With HSE, we obtain for ZnCs2Po2 (No. 72) a theoretical band gap of 2.15 eV.